Computed values

Task: estimate the transition-state theory on optB88-vdW//r2SCAN+rVV10 (no better than guessing on published processes) result for the initial uptake of GeCl4 with no inhibitor on bare Si(100), with buckled dimers (p(2×2)) versus amorphous Si3N4 with 4.3 NH2 and 4.3 NH per nm² (precursor at 10 Pa) (remark: r2SCAN+rVV10 missed its lab check on sticking probabilities; first steps on ideal surfaces, not a film's selectivity; one patch of a glass that a learned potential made; the slab has a lower form; this approach missed its lab check on selectivity; uptake on bare Si may be too low).
Answer: log10[r$_{uptake}$(bare Si)/r$_{uptake}$(Si$_{3}$N$_{4}$)] at 400 °C 1.5, log10[r$_{uptake}$(bare Si)/r$_{uptake}$(Si$_{3}$N$_{4}$)] at 500 °C 1.6 and log10[r$_{uptake}$(bare Si)/r$_{uptake}$(Si$_{3}$N$_{4}$)] at 600 °C 1.6